With HSE06 on r²SCAN geometries, we obtain for a hydroxyl's H at interstitial H (charge +1) in amorphous ternary oxide containing indium and zinc in a mole ratio of 1 to 1 (remark: such values missed their lab check, which had only other elements; a learned potential made the glass; some sites aren't minima in HSE06; some sites include a lasting rearrangement of the glass) a ²H nuclear quadrupole coupling constant C_Q (mean absolute value, 28 sites) of 0.216 MHz, a smallest absolute ²H quadrupole coupling constant C_Q among 28 sites of 0.086 MHz, a ²H nuclear quadrupole coupling constant C_Q (absolute value, maximum over 28 sites) of 0.297 MHz, a standard deviation (1σ) of the magnitude of the ²H quadrupolar coupling constant C_Q over 28 sites of 0.057 MHz, an average absolute value of C_Q(²H) across the 9 O–H sites whose O has 2 In and 1 Zn bonded neighbors of 0.207 MHz and an average absolute quadrupolar coupling constant C_Q of H-2, 8 sites with its O bonded to 3 In of 0.213 MHz.